Simulation summary

* gas-phase addition of GeH₄ to rhodium mono(acetylacetonate) producing RhH(GeH₃)(acac), acac: acetylacetonate: ωB97M-V//ωB97X-D3(BJ) (remark: this method missed its lab check on transition metals' reaction enthalpies; a ground state's spin is unsure; a species has a lower, rearranged form; the bond is only partly broken in the product) 298 K reaction enthalpy -136.4 kJ/mol, free enthalpy of reaction ΔrG at 100 °C and 1 bar -79.1 kJ/mol, free enthalpy of reaction ΔrG at 200 °C and 1 bar -63.2 kJ/mol, free enthalpy of reaction ΔrG at 300 °C and 1 bar -47.4 kJ/mol, free enthalpy of reaction ΔrG at 400 °C and 1 bar -31.7 kJ/mol
* H₂PO₄⁻-mediated Zr–O bond scission in the ZrO₂ model cluster Zr(OH)₃-OZr(OH)₃ in water, 3 additional explicit water molecules, 1 M etchant, pathway in which the metal first binds the incoming group: ωB97M-V/SMD//B3LYP-D4 (remark: this method missed its lab check; the change with temperature is unreliable; the metal has fewer neighbors than in many solids, so may react far more easily than its film; the metal may hold too few waters; ωB97M-V's barriers on metals are below measured ones; forms with a further bridge, which can be much lower, were left out) Gibbs free energy barrier at 80 °C (largest rise from the reactants or any preceding minimum) 46.0 kJ/mol, log10 of the per-bond transition state theory rate in s⁻¹ at 80 °C in 1 M etchant 6.1, Gibbs free energy barrier at 160 °C (largest rise from the reactants or any preceding minimum) 45.8 kJ/mol, log10 of the per-bond transition state theory rate in s⁻¹ at 160 °C in 1 M etchant 7.4
* ligand-exchange pathway from GaH₂(CH₃) + SiH₄ to GaH₃ + SiH₃CH₃ in the gas phase: ωB97X-D3(BJ) reaction entropy ΔSr (298 K, 1 bar) -11.4 J/(mol K), vibrational zero-point term in ΔrH 0.7 kJ/mol
* gas-phase oxidative addition of H₂O to Mo(CH₂CHCHCH₂)₂ to form MoH(CH₂CHCHCH₂)₂(OH): r2SCAN-D4//ωB97X-D3(BJ) (remark: the same calculation in ωB97M-V missed its lab check on activation energies) activation enthalpy ΔH‡ at 298 K for the triplet pathway from isolated reactants 77.0 kJ/mol
* the reaction Ir(CH2CHCH2)3* → Ir(CH2CHCH2)2(CH2CCH2)* + H* on Ir(211) precovered with 5.5 H per nm², 1.82 nm² cell: harmonic transition-state theory on RPBE//rev-vdW-DF2 (remark: may be too fast, as any rise to the separated fragments isn't counted) log₁₀ of the forward rate constant kf (s⁻¹) at 200 °C 4.5, log₁₀ of the forward rate constant kf (s⁻¹) at 300 °C 5.9, log₁₀ of the forward rate constant kf (s⁻¹) at 400 °C 6.9
* GaN, Sc-for-Ga substitution complexed with a Fe-for-Ga substitution, charge +1, spin 2, about C1 symmetry, nucleus: Ga with 4 N at 1.93 to 1.99 Å, 3.19 Å from the atom with the most spin: hybrid DFT (HSE06) (remark: the isotropic part lacks core polarization) gallium-69 contact hyperfine constant 16.8 MHz, b(⁶⁹Ga) (axial hf term, A∥ = a + 2b) 1.43 MHz
* MgZnO2 (Pmc21) with Al on 3.12% of the Zn sites (6.6×10²⁰ cm⁻³), ordered alloy, periodic array of neutral dopants, at the undoped r2SCAN lattice, no spin-orbit coupling: TASK on r2SCAN geometries (remark: not checked against measurements) calculated host Eg without dopants 3.782 eV
* structurally rearranged model of a-Si₃N₄ with F and NH species, one impact of a neutral 50 eV Ar atom, incident at 75° from the normal, on a line that passes 0.80 Å from H 0.7 Å above the top and 1.53 Å from N at the top, slab at 0 K: r2SCAN+rVV10 on r2SCAN geometries (remark: not checked against measurements; a longer run might end differently; one trajectory, not a mean; a learned potential made the glass) lasting change in total energy on going from the undisturbed target and free incident particle to the relaxed target plus any departed particles at rest 2.81 eV
* gas-phase dissociative electron attachment e⁻ + ZrH(vinyl)3 → Zr(vinyl)3⁻ (rearranged) + H: PBE0-D3(BJ)//ωB97X-D3(BJ) (remark: not checked against measurements; a ground state's spin is unsure) thermodynamic threshold energy at 0 K 2.50 eV
* amorphous Ga-Zn oxide (Ga:Zn = 1:2), O atom (neighbours Ga at 1.86 Å (which has 4 O), Ga at 1.87 Å (4 O), Zn at 1.96 Å (4 O)), defect-free, quenched sample 5, 1 eV broadening, energy scale calibrated to ZnO's measured peak: r2SCAN with a full core hole (remark: such values missed their lab check; a learned potential made the glass) X-ray absorption onset E_onset at the O K edge (0.25 Mb criterion) 532.55 eV, centre of gravity of the oxygen K-edge X-ray absorption spectrum over 528–548 eV 538.77 eV, X-ray absorption peak energy Ep (O K edge, 1st of 2 peaks) 534.1 eV, energy position of oxygen K-edge XANES peak 2 of 2 538.4 eV
* tetragonal (P42/nmc) ZrO2 with Sn on 6.25% of the cation sites, clamped to the polar phase's (111) plane at 0% biaxial strain, in its own lowest orientation, one quasi-random Zr30Sn2O64 cell: DFT (r2SCAN) (remark: the same calculation in r2SCAN+rVV10 missed its lab check) mean strain-clamped static permittivity, electronic plus ionic 62.3, out-of-plane static permittivity at fixed strain, fourfold axis about 55° from the film normal 66.5, lowest principal static dielectric constant at constant strain 18.0, middle eigenvalue of the static dielectric tensor at fixed strain 77.3, ε_max^S (static, largest principal value) 91.5
* the reaction WBr5* → WBr4* + Br* on Si-terminated tetragonal WSi2(112) precovered with 5.6 I per nm², 1.24 nm² cell: optB88-vdW//rev-vdW-DF2 (remark: the same calculation in rev-vdW-DF2 missed its lab check on clean surfaces' barriers; the surface itself rearranges; the layer has a lower arrangement that the search missed; the layer rearranges into a higher form than its reference, and a lower one may exist; may include a further rebuilding of the surface) forward barrier Ea,fwd, referenced to the adsorbed reactant 0.46 eV
* O vacancy near the interface of nitrided SiO2 on Si0.75Ge0.25(110) strained to Si, distance to interface 1 = 3.4 Å, in a-SiO₂, Si coordination number 2: hybrid DFT (HSE06) (remark: one site in one model; one charge is only metastable; this method missed its lab check; includes rebonding) ΔQ (+2/0) 12.7 amu^½ Å
* Nb on Mo's site beside P on S's site in free-standing monolayer 2H-MoS2: dielectric-dependent range-separated hybrid r2SCAN (remark: depends on the cell's size; such values missed their lab check) donor level (+/0) above Ev 0.15 eV, donor ionization energy (+/0) 2.61 eV, ε(+1/0) − E_vac -6.51 eV
* otherwise clean Si0.5Ge0.5(001)-2×1, strained to the lattice of Si (−2.0%), reaction SH* → S* + H* (decomposition of an adsorbed fragment; the group's H moves to a surface Si atom that is two bonds from its site) at the two atoms of one dimer (Si-SH and Si-H), 2.36 nm² cell: r2SCAN+rVV10 (remark: one random arrangement of the alloy; the reference surface relaxed to a lower form) ΔZPE‡ -0.08 eV, ZPE correction to the reaction energy -0.01 eV
* H interstitial within a freestanding 1T-HfSe₂ monolayer: hybrid DFT (HSE06) (remark: a shallow level, mostly set by the cell's size; depends on the cell's size; the same atoms are lower as another defect; such values missed their lab check) acceptor ionization energy (0/-) 0.20 eV, acceptor level (0/-) below Ec 1.16 eV, ε(0/-1) − E_vac -5.94 eV